Computed values

neutral Ni atom interacting with a neutral Mo atom in vacuum, lowest electronic state found, spin-unrestricted by scalar-relativistic r2SCAN (remark: spin-contaminated, so the true ground state's may differ) => net unpaired electron count at an internuclear distance of 2 Å 4, net unpaired electron count at an internuclear distance of 2.2 Å 4
neutral Ag atom interacting with a neutral Cd atom in vacuum, lowest electronic state found, spin-unrestricted by scalar-relativistic r2SCAN => net unpaired electron count at an internuclear distance of 0.35 Å 5, net unpaired electron count at an internuclear distance of 0.4 Å 3, net unpaired electron count at an internuclear distance of 0.45 Å 3, net unpaired electron count at an internuclear distance of 0.5 Å 7, net unpaired electron count at an internuclear distance of 0.6 Å 1, net unpaired electron count at an internuclear distance of 0.7 Å 1
neutral Zn atom interacting with a neutral Xe atom in vacuum, lowest electronic state found, spin-unrestricted by scalar-relativistic r2SCAN => net unpaired electron count at an internuclear distance of 0.8 Å 0.00, net unpaired electron count at an internuclear distance of 0.9 Å 0.00, net unpaired electron count at an internuclear distance of 1 Å 0.00, net unpaired electron count at an internuclear distance of 1.1 Å 0.00, net unpaired electron count at an internuclear distance of 1.2 Å 0.00, net unpaired electron count at an internuclear distance of 1.3 Å 0.00
an isolated pair of neutral Y and Te atoms, lowest electronic state found, spin-unrestricted by scalar-relativistic r2SCAN (remark: spin-contaminated, so the true ground state's may differ) => net unpaired electron count at an internuclear distance of 1.5 Å 1
an isolated pair of neutral Cr and Ni atoms, lowest electronic state found, spin-unrestricted by scalar-relativistic PBE0 (remark: unlike r2SCAN's) => net unpaired electron count at an internuclear distance of 0.9 Å 2, net unpaired electron count at an internuclear distance of 1.2 Å 2
neutral K atom interacting with a neutral In atom in vacuum, lowest electronic state found, spin-unrestricted by scalar-relativistic Hartree-Fock (remark: unlike r2SCAN's) => net unpaired electron count at an internuclear distance of 0.3 Å 2, net unpaired electron count at an internuclear distance of 0.45 Å 4
neutral Ca atom interacting with a neutral Sc atom in vacuum, lowest electronic state found, spin-unrestricted by scalar-relativistic MP2 (remark: unlike r2SCAN's) => net unpaired electron count at an internuclear distance of 1.8 Å 1, net unpaired electron count at an internuclear distance of 2.4 Å 1, net unpaired electron count at an internuclear distance of 2.6 Å 3
neutral Al atom interacting with a neutral La atom in vacuum, lowest electronic state found, spin-unrestricted by scalar-relativistic Hartree-Fock (remark: unlike r2SCAN's) => net unpaired electron count at an internuclear distance of 0.25 Å 4, net unpaired electron count at an internuclear distance of 0.6 Å 4, net unpaired electron count at an internuclear distance of 2.2 Å 4
neutral Zn atom interacting with a neutral Ta atom in vacuum, lowest electronic state found, spin-unrestricted by scalar-relativistic ωB97M-V (remark: unlike r2SCAN's) => net unpaired electron count at an internuclear distance of 2 Å 3, net unpaired electron count at an internuclear distance of 2.2 Å 3, net unpaired electron count at an internuclear distance of 2.4 Å 3, net unpaired electron count at an internuclear distance of 2.6 Å 3
neutral As atom interacting with a neutral Tl atom in vacuum, lowest electronic state found, spin-unrestricted by scalar-relativistic r2SCAN (remark: spin-contaminated, so the true ground state's may differ) => net unpaired electron count at an internuclear distance of 0.4 Å 0.00
neutral Cl atom interacting with a neutral Bi atom in vacuum, lowest electronic state found, spin-unrestricted by scalar-relativistic r2SCAN => net unpaired electron count at an internuclear distance of 0.3 Å 0.00, net unpaired electron count at an internuclear distance of 0.35 Å 0.00, net unpaired electron count at an internuclear distance of 0.4 Å 0.00, net unpaired electron count at an internuclear distance of 0.45 Å 0.00, net unpaired electron count at an internuclear distance of 0.5 Å 4, net unpaired electron count at an internuclear distance of 0.7 Å 2
neutral B atom interacting with a neutral Rb atom in vacuum, lowest electronic state found, spin-unrestricted by scalar-relativistic PBE0 (remark: unlike r2SCAN's) => net unpaired electron count at an internuclear distance of 0.25 Å 0.00
neutral Tc atom interacting with a neutral Hg atom in vacuum, lowest electronic state found, spin-unrestricted by scalar-relativistic r2SCAN (remark: spin-contaminated, so the true ground state's may differ) => net unpaired electron count at an internuclear distance of 0.45 Å 3
neutral Sb atom interacting with a neutral La atom in vacuum, lowest electronic state found, spin-unrestricted by scalar-relativistic Hartree-Fock (remark: unlike r2SCAN's) => net unpaired electron count at an internuclear distance of 0.6 Å 4, net unpaired electron count at an internuclear distance of 0.8 Å 6, net unpaired electron count at an internuclear distance of 2.2 Å 2, net unpaired electron count at an internuclear distance of 2.4 Å 2
neutral S atom interacting with a neutral Ni atom in vacuum, lowest electronic state found, spin-unrestricted by scalar-relativistic r2SCAN => net unpaired electron count at an internuclear distance of 0.6 Å 0.00, net unpaired electron count at an internuclear distance of 0.7 Å 0.00, net unpaired electron count at an internuclear distance of 0.8 Å 0.00, net unpaired electron count at an internuclear distance of 0.9 Å 0.00, net unpaired electron count at an internuclear distance of 1 Å 2, net unpaired electron count at an internuclear distance of 1.1 Å 2
neutral Sr atom interacting with a neutral Tc atom in vacuum, lowest electronic state found, spin-unrestricted by scalar-relativistic Hartree-Fock (remark: unlike r2SCAN's) => net unpaired electron count at an internuclear distance of 0.35 Å 3, net unpaired electron count at an internuclear distance of 1.8 Å 3, net unpaired electron count at an internuclear distance of 2.4 Å 5
neutral Xe atom interacting with a neutral Cs atom in vacuum, lowest electronic state found, spin-unrestricted by scalar-relativistic r2SCAN => net unpaired electron count at an internuclear distance of 0.35 Å 3, net unpaired electron count at an internuclear distance of 0.4 Å 1, net unpaired electron count at an internuclear distance of 0.45 Å 1, net unpaired electron count at an internuclear distance of 0.5 Å 1, net unpaired electron count at an internuclear distance of 0.6 Å 3, net unpaired electron count at an internuclear distance of 0.7 Å 1
neutral F atom interacting with a neutral Bi atom in vacuum, lowest electronic state found, spin-unrestricted by scalar-relativistic PBE0 (remark: unlike r2SCAN's) => net unpaired electron count at an internuclear distance of 0.25 Å 2, net unpaired electron count at an internuclear distance of 0.35 Å 2
neutral Sr atom interacting with a neutral Zr atom in vacuum, lowest electronic state found, spin-unrestricted by scalar-relativistic CCSD(T) (remark: unlike r2SCAN's) => net unpaired electron count at an internuclear distance of 1.2 Å 4, net unpaired electron count at an internuclear distance of 2 Å 0.00, net unpaired electron count at an internuclear distance of 2.2 Å 0.00
an isolated pair of neutral Se and Sr atoms, lowest electronic state found, spin-unrestricted by scalar-relativistic LDA (remark: unlike r2SCAN's) => net unpaired electron count at an internuclear distance of 1.3 Å 0.00
neutral Al atom interacting with a neutral Cd atom in vacuum, lowest electronic state found, spin-unrestricted by scalar-relativistic PBE0 (remark: unlike r2SCAN's) => net unpaired electron count at an internuclear distance of 1.5 Å 1
neutral Al atom interacting with a neutral Ti atom in vacuum, lowest electronic state found, spin-unrestricted by scalar-relativistic MP2 (remark: unlike r2SCAN's) => net unpaired electron count at an internuclear distance of 1.8 Å 1
isolated system of two neutral silver atoms, lowest electronic state found, spin-unrestricted by scalar-relativistic ωB97M-V (remark: unlike r2SCAN's) => net unpaired electron count at an internuclear distance of 1.1 Å 4
neutral As atom interacting with a neutral Hg atom in vacuum, lowest electronic state found, spin-unrestricted by scalar-relativistic CCSD(T) (remark: unlike r2SCAN's) => net unpaired electron count at an internuclear distance of 2.2 Å 1